| Crystal | Space group | System | Functional | Result |
|---|---|---|---|---|
| K2Fe5O8 | P-3, No. 147 | - | r2SCAN+U | volume per atom 16.3 A^3/atom |
| TlNbF6 | R-3, No. 148 | - | r2SCAN | volume per atom 16.2 A^3/atom |
| V4CN3 | Pm-3m, No. 221 | - | r2SCAN | computed energy band gap 0.00 eV |
| Zr2Nb2MoB4 | Immm | no spin | r2SCAN | density 7.38 g/cm3; E_coh 6.76 eV/atom; density of states at the Fermi energy 0.44 per eV per atom |
| Mg3Au2In3Ga | I4mm, No. 107 | - | PBE | magnetization M 0.00 μ_B/atom |
| NpNi2 | Fd-3m, No. 227 | - | r2SCAN | bulk modulus B 131 GPa |
| Ba2CrTaO6 | Fm-3m, No. 225 | temperature: 300 | PET-OMat, anharmonic (SCPH), static frequency at 300 K, on a structure that the potential relaxed and DFT didn't | static-limit frequency of the softest q = 0 optical phonon at 300 K from SCPH with a machine-learned force field 123 cm⁻¹ |
| MnTi2Br8 | C2/m, No. 12 | - | r2SCAN+U+rVV10 | density 4.27 g/cm3; energy above the convex hull of competing phases 23 meV/atom |
| Li2ErYTe4 | R-3m | - | rev-vdW-DF2 | volume per atom 28.0 A^3/atom |
| Na3Al3Sb4 | I-43d | - | HSE06 | computed energy band gap 0.98 eV |
| Cs6InAs3 | P2_1/m, No. 11 | - | r2SCAN+rVV10 | magnetization M 0.00 μ_B/atom |
| NaTi2VSe4 | P-3m1, No. 164 | element: Na | r2SCAN+rVV10 | energy above hull after full Na removal 85 meV/atom |
| NbVS2 | P-3m1 | - | PBE | E_f -0.93 eV/atom |
| CsAgCl3 | I4/mmm | - | HSEsol | E_f -1.18 eV/atom |
| HgCdAsI2 | P2_1/c, No. 14 | - | r2SCAN+rVV10 | magnetization M 0.00 μ_B/atom |
| Ti2CuAlB5 | Cmcm, No. 63 | - | r2SCAN | density 4.86 g/cm3; energy above the convex hull of competing phases 35 meV/atom; E_coh 6.07 eV/atom; density of states at the Fermi energy 0.13 per eV per atom |
| Na3Mn2O5 | P-1 | - | r2SCAN | E_f -1.99 eV/atom |
| Ni2ZrS4 | I4_1/a, No. 88 | - | r2SCAN | E_f -0.99 eV/atom |
| Rb2BiAuO4 | P-1, No. 2 | - | r2SCAN | bulk modulus B 28 GPa |
| KGdO2 | R-3m, No. 166 | - | r2SCAN | magnetization M 0.00 μ_B/atom |
| LuCu2BS4 | I-42m, No. 121 | - | r2SCAN | density 5.72 g/cm3; energy above the convex hull of competing phases 103 meV/atom; E_coh 4.66 eV/atom |
| Ag2PdCl6 | R-3 | - | r2SCAN+rVV10 | E_f -0.67 eV/atom |
| LuAc2WO6 | P2_1/c, No. 14 | - | r2SCAN+U | computed smallest valence-to-conduction band separation at the same k-point 3.10 eV |
| NaSn2IrS6 | C2/m, No. 12 | - | PBE | volume per atom 24.9 A^3/atom |